{"compound": "LiYO2", "space_group": "P6_3/mmc, No. 194", "method": "GW (G0W0@PBE)", "calculated band gap [eV]": 4.99}